DFT results

r2SCAN+rVV10 run on C6H2Cl4InN2S4(010) [No. 63], terminated by 2 N over 4 S and 2 Cl finished: surface energy = 0.19 J/m2